Simulation summary

formula & space group & method & shear modulus (VRH average) [GPa] & Young's modulus (Voigt–Reuss–Hill average) [GPa] & Poisson's ratio (Hill) & polycrystalline P-wave velocity [km/s] & transverse elastic wave velocity in the polycrystal [km/s] & Debye temperature (elastic) [K] \\
\hline
cesium magnesium germanide (Cs2MgGe) & Cmcm, orthorhombic & DFT (PBEsol) & 5.29 & 13.90 & 0.314 & 2.295 & 1.196 & 115.8 \\